DFT results

Formula, Symmetry, Theory, Remark, Highest phonon wavenumber at q = 0 (without LO–TO splitting) [1/cm]
NS2O, #2, rVV10, without LO-TO splitting, 1103
LiGaGeSeS3, #1, r2SCAN, without LO-TO splitting, 387